Computed values

| formula | functional | remark | formation energy (against CH4(g) and H2(g)) [eV] |
|---|---|---|---|
| cyclo-C(CH2CH3)CH2CH2CHCH adsorbed on Ir(211) | RPBE//rev-vdW-DF2 | the same calculation in rev-vdW-DF2 missed its lab check | 6.06 |